First-principles data

* amorphous Hf51Sr34La15 oxide: r2SCAN meta-GGA (remark: a learned potential made the glass) static dielectric constant ε0 17.4
* melt-quenched amorphous Si0.72B0.28O1.262N0.399: r2SCAN meta-GGA (remark: a learned potential made the glass) static dielectric constant ε0 4.15
* melt-quenched amorphous 55.1ZnO-23.2Al2O3-21.7B2O3 (mol%): r2SCAN meta-GGA (remark: a learned potential made the glass) static dielectric constant ε0 8.26
* melt-quenched amorphous 48Y2O3-26Al2O3-26Ta2O5 (mol%): r2SCAN meta-GGA (remark: a learned potential made the glass) static dielectric constant ε0 16.5
* melt-quenched amorphous 89.5HfO2·10.5Al2O3: r2SCAN meta-GGA (remark: a learned potential made the glass) static dielectric constant ε0 17.7
* melt-quenched amorphous Si36C20N28H16 (ρ = 2.019 g/cm³): r2SCAN meta-GGA (remark: a learned potential made the glass) static dielectric constant ε0 6.25
* melt-quenched amorphous Si0.83Zr0.17O0.24N1.173: r2SCAN meta-GGA (remark: a learned potential made the glass) static dielectric constant ε0 10.8
* melt-quenched amorphous 37.3SnO2-33.9ZnO-13Al2O3-15.8HfO2 (mol%): r2SCAN meta-GGA (remark: a learned potential made the glass) static dielectric constant ε0 14.0
* melt-quenched amorphous 45.5ZrO2-19.8Nb2O5-34.7HfO2 (mol%): r2SCAN meta-GGA (remark: a learned potential made the glass) static dielectric constant ε0 22.2
* melt-quenched amorphous 41.8Ta2O5-39.7BaO-18.4GeO2 (mol%): r2SCAN meta-GGA (remark: a learned potential made the glass) static dielectric constant ε0 15.4
* amorphous Si75Al19B6 oxynitride with 8% N: r2SCAN meta-GGA (remark: a learned potential made the glass) static dielectric constant ε0 4.84
* melt-quenched amorphous 28.2Nb2O5-48.7TiO2-14.1WO3-9SiO2 (mol%): r2SCAN meta-GGA (remark: a learned potential made the glass) static dielectric constant ε0 20.3
* melt-quenched amorphous 62HfO2-15BaO-15ZrO2-8SiO2 (mol%): r2SCAN meta-GGA (remark: a learned potential made the glass) static dielectric constant ε0 16.4
* melt-quenched amorphous 50.4Al2O3-39.1TiO2-10.5SiO2 (mol%): r2SCAN meta-GGA (remark: a learned potential made the glass) static dielectric constant ε0 11.7
* amorphous Hf59Sc41 oxynitride with 10% N: r2SCAN meta-GGA (remark: a learned potential made the glass) static dielectric constant ε0 22.8
* amorphous Hf56La44 oxynitride with 26% N: r2SCAN meta-GGA (remark: a learned potential made the glass) static dielectric constant ε0 22.9